DFT results

DFT (r2SCAN) run on TiNi2B4 (Immm) (remark: metallic, and in good metals electrons carry most of the heat) finished: ratio of bulk to shear moduli (K/G) = 1.55, speed of longitudinal sound waves = 9.02 km s⁻¹, vt = 5.31 km s⁻¹, average sound speed v_avg = 5.88 km s⁻¹, Debye temperature θD = 869 K, minimum phonon thermal conductivity = 2.7 W m-1 K-1